{"formula": "Si(110) with one H bonded to every outermost Si atom", "case": "etch step (*Si)(*SiH)2SiI + I(g) → (*SiH)2SiI2 + *Si• (I• breaking the Si-Si back bond), 1.25 nm² cell", "xc": "r2SCAN+rVV10", "Si-I distance of the newly formed bond in the product [angstrom]": 2.49}